bimolecular gas-phase exchange ZrF4 + AlI3 → ZrF3I + AlFI2 by ωB97X-D3(BJ) => length of the new zirconium–iodine bond in the first reaction product 2.68 angstrom, MBO(Zr–I) for the new bond in the first product 1.08, partial atomic charge (Hirshfeld) on Zr in product 1 0.88 e, newly formed Al–F bond distance in product 2 1.64 angstrom, Mayer bond index for the Al-F bond formed in the second product 1.14, partial atomic charge of aluminum in the second product (Hirshfeld method) 0.50 e
gaseous ZrI(NMe2)3 by PBE0-D3(BJ) => interatomic distance between the central zirconium atom and the iodine atom of the ligand 2.801 angstrom, interatomic distance between the central zirconium atom and the nitrogen atom of the ligand 2.016 angstrom, IAO charge on the central Zr 1.24 e, Bader charge of the central Zr atom 2.29 e